Calculated properties

Q: What does r2SCAN+rVV10 give for the band of the Si-O stretch of O bonded to Hf and Si (mixed with the Hf-O stretch of O bonded to Hf and Si; one mode per cell) at the reacting site after the step O-Hf(C5H5)(NMe2)2* → O-HfH(C5H5)(NMe2)* + MeN=CH2 (earlier: HfCp(NMe2)3 binds at O-H and loses NMe2 as HNMe2) on α-cristobalite SiO2(101) with 4.9 single silanols per nm² (1.6 nm² cell) (remark: the product may have lower forms)?
A: The average bond length for the stretching mode is 1.606 Å, the bond-parallel Cartesian force constant k_∥ between the two bonded atoms is 26.3 eV/Å² and the fraction of the band's vibrational character from the assigned motion is 71 %.